r2SCAN+rVV10 predicts that rhombohedral Sr2AgTlBr6 (space group R3) has a formation energy of -1.7 eV/atom. r2SCAN+U gives monoclinic Ni2Na2B12O21 (space group C2/c) an elastic constant (C46) of 6.6 GPa. DFT-r2SCAN gives Pt4In (space group I4/m) a plasma frequency of 3.88 eV, a rms Fermi velocity of 3.33 ×10⁵ m/s, a resistivity times mean free path of 13.8 ×10⁻¹⁶ Ω m², a lowest plasma frequency of 3.71 eV, a highest plasma frequency of 3.96 eV and a resistivity times mean free path along best axis of 13.7 ×10⁻¹⁶ Ω m². DFT-r2SCAN gives Y2Rh2O7 (space group Fd-3m) a mean spins with what they induce (Rh) of 1 μB. DFT-r2SCAN predicts that hexagonal Au7Cu2 (space group P-62m) has a resistivity times mean free path along worst axis of 12.6 ×10⁻¹⁶ Ω m². DFT-r2SCAN predicts that orthorhombic K4O5N2 (space group Ccce) has an electron density of states mass of 21 m_e, an effective density of conduction states at 300 K of 2.4e+21 per cm³, a distance to the next conduction band of 0.00 eV, a hole mass of 2.0 m_e, a hole density of states mass of 7.1 m_e and an effective density of valence states at 300 K of 4.7e+20 per cm³. r2SCAN+rVV10 gives triclinic C12H7BrN2O2S (space group P-1) a formation energy of -0.1 eV/atom. DFT-r2SCAN predicts that CaZrAs2 (space group R3m) has a mean Bader basin volume (Ca) of 14.4 Å³, a mean Bader basin volume (Zr) of 14.5 Å³ and a mean Bader basin volume (As) of 32.6 Å³.